When neutral vanadium on the Ir site (next to 8 Ir, 2 Rh and 2 V) in Ir6RhV [P4/mmm] (simulation box of 32 atoms) is calculated with HISS, the electronic DOS in a window of about ±0.4 eV centered on the Fermi energy is 0.574 states/eV per atom.